DFT results

Calculations on Ba2ScPd4Sb3 in P-4m2, tetragonal with DFT (r2SCAN) yield an imaginary part of the interband dielectric function at 0.5 eV of 41, an imaginary part of the interband dielectric function at 0.75 eV of 29, an imaginary part of the interband dielectric function at 1 eV of 20, an imaginary part of the interband dielectric function at 1.25 eV of 16, an imaginary part of the interband dielectric function at 1.5 eV of 16 and an imaginary part of the interband dielectric function at 2 eV of 9.5.
With r²SCAN+rVV10, we obtain for MgSnN in C2/m an imaginary part of the interband dielectric function at 3 eV of 4.0 and an imaginary part of the interband dielectric function at 5 eV of 6.5.
With DFT (r2SCAN), we obtain for MgTi4Ru5 in P4/mmm, tetragonal an imaginary part of the interband dielectric function at 3 eV of 27 and an imaginary part of the interband dielectric function at 5 eV of 12.
Calculations on ScPd2Au in P4/mmm with DFT (r2SCAN) yield an imaginary part of the interband dielectric function at 3 eV of 15 and an imaginary part of the interband dielectric function at 5 eV of 6.5.
Calculations on Co3Cu2Al8 in Cmmm with DFT (r2SCAN) yield an imaginary part of the interband dielectric function at 0.5 eV of 65, an imaginary part of the interband dielectric function at 0.75 eV of 45, an imaginary part of the interband dielectric function at 1 eV of 31, an imaginary part of the interband dielectric function at 1.25 eV of 27, an imaginary part of the interband dielectric function at 1.5 eV of 19 and an imaginary part of the interband dielectric function at 2 eV of 12.
With DFT (r2SCAN), we obtain for YNi2Sn in P63/mmc an imaginary part of the interband dielectric function at 3 eV of 9.4 and an imaginary part of the interband dielectric function at 5 eV of 9.1.
Calculations on SrAu2Ga2 in I4/mmm, tetragonal with DFT (r2SCAN) yield an imaginary part of the interband dielectric function at 3 eV of 5.3 and an imaginary part of the interband dielectric function at 5 eV of 6.2.
With DFT (r2SCAN), we obtain for Zr5Sn3N in P6_3/mcm, hexagonal an imaginary part of the interband dielectric function at 3 eV of 15 and an imaginary part of the interband dielectric function at 5 eV of 11.